Computed values

With HSE06+D3(BJ), we obtain for Nb2S (P4/nmm) a mean atomic volume of 15.8 Å3/atom. With r²SCAN, we obtain for Sc4RuCo (I422) a density of states within about 0.4 eV of the Fermi energy of 0.937 states/eV per atom. With mBEEF, we obtain for Y2C3N6 (C2/m) (remark: doubtful: it includes the strain energy of another functional's geometry) a ΔHf of -0.98 eV atom⁻¹. Calculations on AgCuAuInBi2 (Pm) (superlattice period 2 + 2) with r²SCAN yield a ΔHf of 0.04 eV atom⁻¹. Calculations on wurtzite gallium monophosphide (P63mc) with MACE-MPA-0+D3(BJ) (machine-learned potential) yield a GH of 40.59 GPa, a VRH-averaged elastic modulus E of 105.0 GPa, a C11 of 136.1 GPa, a C12 of 61.00 GPa, a C13 of 45.04 GPa and a C33 of 195.6 GPa. In the lab, GaP (F-43m) shows a shear modulus of 56.5 GPa and a Young's modulus of 139 GPa (polycrystal, 298 K). With vdW-DF2, we obtain for SrPb2 (P-3m1) a ΔHf of -0.42 eV atom⁻¹. With OFR2, we obtain for Y2Fe2In (Cmmm) a calculated band gap of 0.00 eV. Calculations on CrIrCo (P21/m) with MACE-MPA-0 (machine-learned potential) yield a Debye temperature (elastic) of 448.4 K.